| crystal | system | theory | remark | highest optical phonon frequency at Γ [cm⁻¹] |
|---|---|---|---|---|
| wolframite-type scandium tantalate | +0.75% isotropic strain within the (010) plane | DFT-PBEsol | without LO-TO splitting | 809 |